Simulation summary

thermal ALD of CuAl on Al/Cu-terminated η2-CuAl(001) (axes b < c < a) from Cu(dmap)2, then Al(CH3CH(CH2)CH3)3, doses: 10 Pa for 2 s then 100 Pa for 10 s, with 5 s purges, dmap: 1-dimethylamino-2-propoxide by a mean-field microkinetic model on rev-vdW-DF2 (worse than guessing on published processes) (remark: this model missed its lab check; growth from the precursor alone may be false; the precursor already loosens a ligand as it lands; the model has no sink for the precursor's carbon, so any that stays limits growth; saturation is unsure, as dense layers rebuild the surface; unlimited, CVD-like growth from an endless supply of gas, off the film's composition, with solid C favoured; the amount may depend on the film's assumed reach; the co-reactant alone keeps depositing its own metal; not yet steady) → net GPC (Al, 300 °C) 3300 atoms/nm², net GPC (Cu, 300 °C) 38 atoms/nm²
a-In-Ga-O (cation ratio In:Ga = 1:2), O atom (bonded to 3 Ga; 3.68 Å from the defect) at interstitial H (charge -1; as a hydroxyl; nearest metals Ga at 2.5 Å, In at 2.7 Å, Ga at 2.8 Å, Ga at 3.0 Å and In at 3.1 Å) by r²SCAN (remark: not checked against measurements; a learned potential made the glass; metals trap two of the electrons, and in HSE06 such forms are almost never as stable as charge +1; without the cell's charged background, about 0.2 eV higher per unit of positive charge; with the core hole its sign may differ) → initial-state contribution to the O 1s binding energy shift from the average over O atoms in the defect-free film -0.20 eV, initial-state ΔBE(O 1s) vs. the same atom without the defect -0.02 eV
ZrB<sub>2</sub> (P6/mmm, no. 191), substitutional Be impurity at the Zr site (Be<sub>Zr</sub>) by optB86b-vdW on r2SCAN geometries (remark: not checked against measurements; may not be converged with the cell's size) → dissolution energy of Be with elemental bulk Be and Zr as reference states 4.46 eV
product complex (PC) for Rh(CH<sub>2</sub>CHCH<sub>2</sub>)<sub>3</sub> + PH<sub>3</sub> → Rh(CH<sub>2</sub>CHCH<sub>2</sub>)<sub>2</sub>(PH<sub>2</sub>) + CH<sub>3</sub>CHCH<sub>2</sub> (protolysis, gas phase), in the singlet electronic state by PW6B95-D3(BJ)//ωB97X-D3(BJ) (remark: not checked against measurements) → relative enthalpy at 298 K (vs. separated reactants) -46.9 kJ mol⁻¹
rearranged form of amorphous HfO2 with F, then modified (added HF: 1.7 per nm²), recoil ejection of HfF from the surface, kick along the outward normal to the group HfF as a whole, which has 4 Hf-F and 1 Hf-O bonds to the surface and whose Hf lies 1.84 Å below the highest atom, 1.19 nm² cell at 0 K, one trajectory after a recoil of 12.23 eV by r2SCAN molecular dynamics (remark: may be off, as the trajectory didn't conserve energy well; a learned potential made the glass) → change in potential energy ΔU at t = 16.3 fs 1.77 eV, change in potential energy ΔU at t = 32.8 fs 3.97 eV, change in potential energy ΔU at t = 56.8 fs 4.65 eV, change in potential energy ΔU at t = 92.8 fs 5.05 eV, change in potential energy ΔU at t = 127.3 fs 6.63 eV, change in potential energy ΔU at t = 157.3 fs 5.84 eV
α-quartz SiO2 (P3221), Hf on Si's site next to Zr on Si's site, charge +1, spin 1/2, about C1 symmetry, nucleus: Si with 4 O at 1.59 to 1.63 Å, 3.53 Å from the atom with the most spin by r2SCAN on HSE06 geometries → net unpaired spin inside the atomic Voronoi polyhedron 0.000 electrons
amorphous In-Ga-Zn oxide (In:Ga:Zn = 1:1:2), O atom (bonded to 2 Ga and 1 Zn; 2.64 Å from the defect) at interstitial H (charge -1; as a hydroxyl; nearest metals Zn at 2.4 Å, Zn at 2.5 Å, Zn at 2.5 Å, Ga at 2.5 Å and Zn at 2.9 Å) by LAK on r2SCAN geometries (remark: such values missed their lab check; a learned potential made the glass; it may ionize in a larger cell; metals trap two of the electrons, and in HSE06 such forms are almost never as stable as charge +1) → ¹⁷O C_Q 5.14 MHz
bare Ir(111) surface, ordered monolayer of the carboxylic acid C11H5F17O2 (R-COOH → RCOO* + ½ H2, R = 1H,1H,2H,2H-perfluorodecyl) by BEEF-vdW on rev-vdW-DF2 geometries (remark: this kind of calculation missed its lab check) → packing density with the lowest energy per molecule among 2.24, 2.62 and 3.14 3.14 molecules/nm²
α-Al2O3 (R-3c), Cl on O's site next to Zr on Al's site, in its lowest form at each charge by HSE06 (remark: the pair may not be bound; not checked against measurements) → ε(+2/+1) − E<sub>v</sub> 5.48 eV, pressure coefficient of the (+2/+1) transition level relative to the valence band maximum 7 meV/GPa, linear pressure coefficient of E<sub>CBM</sub> − ε(+2/+1) 44 meV/GPa
interstitial H in amorphous In2O3 (in cells of 150 atoms), 150-atom supercell, sample 3, E<sub>F</sub> at the CBM, referenced to ½H<sub>2</sub> by HSE06 (remark: a learned potential made the glass; the activation energy is too high, to judge by measurements on In-Ga-Zn oxides) → sum of the lowest formation energy and the long-range migration barrier, charge +1 -0.39 eV
Zn at the coherent Ir(111)/Ru(0001) interface, 1 solute per 0.77 nm², 1:1 surface unit cell match, twist angle 0°, Ru strain 0.5% and 0.5% by RPBE (remark: the same calculation in r2SCAN missed its lab check; an idealized interface, with no sites tried inside the Ru; the conductor would break within itself first) → Rice-Wang ΔW<sub>sep</sub> per solute, solute retained on the cleaved Ru surface (< 0 embrittling) -0.39 eV
short-circuited stack of SrO-ended SrRuO<sub>3</sub>(001) bottom electrode, tetragonal P4mm PbTiO<sub>3</sub> (001) film and SrO-ended SrMoO<sub>3</sub>(001) top electrode, 17 cation planes thick, ending in TiO2, cubic perovskite SrRuO3 and cubic perovskite SrMoO3 strained to fit the film, abrupt single-domain model, polarized away from the top interface, reached by spontaneous reversal from the opposite polarity, planes counted from the interface that the polarization points away from by r2SCAN+rVV10 (remark: not checked against measurements) → average cation charge from Bader analysis in cation layer 1 2.30 e, average cation charge from Bader analysis in cation layer 2 1.43 e, average cation charge from Bader analysis in cation layer 3 2.30 e, average cation charge from Bader analysis in cation layer 4 1.43 e, average cation charge from Bader analysis in cation layer 5 2.31 e, average cation charge from Bader analysis in cation layer 6 1.43 e
InSb (space group F-43m) doped with 4.5×10²⁰ cm⁻³ S occupying 3.12% of the Sb sublattice, regular array of uncharged dopant atoms, r2SCAN+rVV10-optimized cell of the undoped host, spin-orbit effects omitted by TASK on r2SCAN geometries (remark: the same calculation in HSE06 missed its lab check) → theoretical energy gap change due to doping, between the band edges of host character -0.138 eV
diamond cubic Si, Au–Cr defect pair (Au<sub>Si</sub>–Cr<sub>i</sub>), charge -1, spin 2, about Cs symmetry, nucleus: Si with 4 Si at 2.32 to 2.44 Å and 1 Cr at 2.49 Å, 2.49 Å from the atom with the most spin, mean of 2 alike by HSE06 (remark: sensitive to the k-mesh; the isotropic part lacks core polarization) → smallest-magnitude principal value of the ²⁹Si hyperfine tensor 7.49 MHz, intermediate-magnitude principal value of the ²⁹Si hyperfine tensor 8.53 MHz, ²⁹Si A-tensor eigenvalue of greatest magnitude 11.4 MHz
Si–N bond cleavage by aqueous H<sub>2</sub>F<sub>3</sub>⁻ in the silicon nitride cluster model Si(NHSiH<sub>3</sub>)F<sub>2</sub>-NHSiH<sub>3</sub>, 1 M etchant, 3 more waters treated explicitly, associative channel by PBE0-D3(BJ)/SMD//B3LYP-D4 (remark: this method missed its lab check) → reactant-complex free energy at 25 °C, referenced to the free reactants 25.2 kJ mol⁻¹, Gibbs free energy of the first transition state (Si-F bond formation and H transfer) relative to the separated reactants at 25 °C 46.9 kJ mol⁻¹, Gibbs free energy of the first intermediate (adduct) relative to the separated reactants at 25 °C 9.9 kJ mol⁻¹, Gibbs free energy of TS2 (2 H transfers) relative to the separated reactants at 25 °C 8.3 kJ mol⁻¹, relative free energy at 25 °C of the adduct formed as the second intermediate, with the sum of the isolated reactants set to zero -1.4 kJ mol⁻¹, third transition-state free energy at 25 °C for silicon–fluorine bond formation with hydrogen transfer, referenced to infinitely separated reactants 19.5 kJ mol⁻¹
a-Ga-Zn-O (cation ratio Ga:Zn = 1:5), Zn atom (bonded to 4 O at 1.89 to 2.05 Å), pristine structure from quench run 3 by HSE06 on r2SCAN geometries (remark: such values missed their lab check; a learned potential made the glass) → nuclear quadrupole coupling constant C_Q of ⁶⁷Zn -16.8 MHz
H-covered Ge(001)-2×1, reaction Ge2H6(g) + H* → GeH3* + GeH4(g) (exchange with a surface group; the molecule's Ge atom gives one of its own H atoms to the leaving group, and takes the surface's) at a surface Sn atom next to Ge, 2.56 nm² cell by ωB97M-V//r2SCAN+rVV10 with a CCSD(T) cluster correction (remark: not checked against measurements; a lower path may exist) → surface reaction barrier from the adsorbed reactant, E<sub>act</sub> 1.80 eV, apparent activation energy (TS relative to the separated reactants) 1.34 eV, energetic span of the reaction path, desorption included (largest rise from any state to a later one) 1.80 eV
bare GaN(10-10) surface, ordered monolayer of the phosphonic acid C11H25O4P (R-PO(OH)2 → RPO3H* + H*, R = 11-hydroxyundecyl, H* on a surface anion), 2-molecule cell, 2.43 molecules/nm² by rev-vdW-DF2 (remark: not checked against measurements; protons moved, so the layer isn't quite the equation's product) → ΔE<sub>rxn</sub> per molecule (vs uncoated surface + gas, negative if favourable) -5.87 eV, area-normalised energy of reaction between the uncoated substrate and the vapour (negative when exothermic) -14.3 eV/nm²
wurtzite AlN, Ge–Zn defect pair (Ge<sub>Al</sub>–Zn<sub>Al</sub>), charge -1, spin 1/2, about C1 symmetry, nucleus: N with 3 Al at 1.87 to 1.89 Å and 1 Ge at 2.00 Å, 2.0 Å from the atom with the most spin by HSE06 (remark: this charge is never the stable one) → ¹⁴N principal hyperfine coupling constant (smallest in magnitude) 66.4 MHz, intermediate-magnitude principal value of the ¹⁴N hyperfine tensor 66.7 MHz, largest-magnitude principal value of the ¹⁴N hyperfine tensor 82.6 MHz, core-polarization contribution to the ¹⁴N isotropic hyperfine coupling constant -4.12 MHz
O vacancy with added H near the interface of SiO<sub>2</sub> on Si<sub>0.75</sub>Ge<sub>0.25</sub>(001) strained to Si, within non-crystalline SiO<sub>2</sub>, 0.4 Å from interface no. 1 by HSE06 (remark: one site in one model; its depth differs with its charge; not checked against measurements) → H passivation (binding) energy vs. interstitial H at 5.4 Å depth in amorphous SiO<sub>2</sub>, E<sub>F</sub> − E<sub>V</sub> = E<sub>g</sub>/2 in Si<sub>0.75</sub>Ge<sub>0.25</sub>, positive if bound 1.03 eV, E<sub>B</sub> for H relative to H_i 5.4 Å into a-SiO<sub>2</sub> (E<sub>F</sub> at Si<sub>0.75</sub>Ge<sub>0.25</sub> CBM, E<sub>B</sub> > 0 bound) 0.72 eV
amorphous-phase LaAlO<sub>3</sub>, reaction Al-O + CH3OH → Al-OCH3 + H-O of one molecule with one Al-O bond, FS, typical 1.75 Å Al–O bond with attacked Al (4 O) and leaving O (2 Al, 2 La, angles to the bond 85°, 121°, 126°) by r2SCAN+rVV10 (remark: a learned potential made the glass; other bonds change too; the attacked bond doesn't fully break) → q<sub>Bader</sub>(attacked Al) 2.50 e, atoms-in-molecules (AIM) net charge of the leaving oxygen -1.50 e, Bader effective charge of the O atom originating from the molecule -1.42 e, Bader charge on the transferred H atom 0.62 e
aqueous conversion of [Sc(H2PO4)2(H2O)4]⁺ (octahedral, singlet, ligand bound by 2 phosphoryl O, protonated at phosphoryl O ×4) to [Sc(H2PO4)2(H2O)5]⁺ (capped trigonal prismatic, singlet, ligand bound by 2 phosphoryl O, protonated at phosphoryl O ×4), balanced by liquid water; ligand, in any protonation state: phosphate by PBE0-D3(BJ)/SMD//B3LYP-D4 with no outer waters (remark: not checked against measurements) → standard Gibbs energy change at 25 °C 12.8 kJ mol⁻¹
gaseous GeMe2I2, name: diiododimethylgermane by binary-encounter-Bethe (BEB) theory on G0W0 levels//ωB97X-D3(BJ) (remark: not checked against measurements) → electron energy at the ionization cross section maximum 58 eV
the reaction SiHCl3* → SiHCl2* + Cl* on Si-terminated CoSi2(111) precovered with 3.4 (EtCp) per nm², 1.49 nm² cell by optB88-vdW//rev-vdW-DF2 (remark: not checked against measurements; the layer rearranges into a lower form than its reference; the layer has a lower arrangement that the search missed) → reaction energy with each species adsorbed separately -0.13 eV